First-principles data

According to HSE06, the (1 0 1) surface of tetragonal ThNCl (thorium nitride chloride) in No. 129 (10.5 Å thick) has an electron affinity of 1.9 eV.